Calculated properties

Rb2Ag2SnSe4 (space group Ibam) was studied in r2SCAN+rVV10, where its magnetic moment per atom equals 0.00 Bohr magnetons per atom.
Within r²SCAN, GdPdIn (space group P-62m) is found to have a magnetic moment per atom of 2.50 Bohr magnetons per atom.
Cs2GdAlO4 (space group I-4) was studied in r²SCAN (remark: the magnetic order is undecided), where its magnetic moment per atom equals 0.88 Bohr magnetons per atom.
Within r2SCAN+rVV10, RbTlTe (space group F-43m) is found to have a magnetic moment per atom of 0.00 Bohr magnetons per atom.
Within r²SCAN, GdRh2S (space group Cmcm) is found to have a magnetic moment per atom of 0.00 Bohr magnetons per atom.
LiYSe2 (space group P63mc) was studied in GGA-PBE, where its magnetic moment per atom equals 0.00 Bohr magnetons per atom.
Within r²SCAN, SrSc2ThO6 (space group P21/m) is found to have a magnetic moment per atom of 0.00 Bohr magnetons per atom.
Within r²SCAN, NbMoB (space group Cmcm) is found to have a magnetic moment per atom of 0.00 Bohr magnetons per atom.
TiPdSn (space group P63/mmc) was studied in r²SCAN, where its magnetic moment per atom equals 0.00 Bohr magnetons per atom.
Within r²SCAN, TmMg5Tl3 (space group Fmm2) (remark: 4f moments left out) is found to have a magnetic moment per atom of 0.00 Bohr magnetons per atom.
dolomite-type CaSn(BO3)2 was studied in r²SCAN, where its magnetic moment per atom equals 0.00 Bohr magnetons per atom.
Within r²SCAN, YTa3C4 (space group P4/mmm) is found to have a magnetic moment per atom of 0.00 Bohr magnetons per atom.